{"compound": "Y6NiTe2", "space_group": "P-62m, no. 189", "method": "r²SCAN+rVV10", "slope of ln(magnetic moment) vs. ln(volume)": 0.50, "hydrostatic bulk modulus [GPa]": 63.4}
{"compound": "Ac2Zn6Si3", "space_group": "P-62m, no. 189", "method": "DFT (r2SCAN)", "Si 3p orbital occupancy per atom": 3.6, "centre of gravity of the occupied Si 3p states with respect to the Fermi energy [eV]": -3.43}
{"compound": "ZrPdPt4", "space_group": "Cmcm, no. 63", "method": "DFT (r2SCAN)", "K0 [GPa]": 232}
{"compound": "Ba2CuTaS6", "space_group": "P-3m1, no. 164", "method": "DFT (r2SCAN)", "PDOS(EF) of barium 5d orbitals per eV per atom of Ba": 0.066, "PDOS(EF) of copper 3d orbitals per eV per atom of Cu": 0.53, "PDOS(EF) of tantalum 5d orbitals per eV per atom of Ta": 0.16, "PDOS(EF) of sulfur 3p orbitals per eV per atom of S": 0.33}